Simulation summary

* bare HfO$_{2}$(001) (monoclinic, rearranged, 5.7 HBr adsorbed per nm²), lateral cell area of 1.05 nm²: r2SCAN+rVV10 (remark: a rebuilt layer, which a real surface needn't reach) mean Bader charge on the unmodified surface, lifted Hf bonded to 3 added Br 2.65 e, mean Bader charge of lifted surface Hf bonded to 3 Br from the added atoms, after modification 2.53 e, mean interatomic distance r(Hf–O) in the unmodified structure for back bonds that remain intact when surface Hf binds 3 added Br and is lifted 2.005 Å, d$_{avg}$ of uncleaved hafnium–oxygen back bonds once the surface is modified (lifted surface Hf carrying 3 added Br) 2.150 Å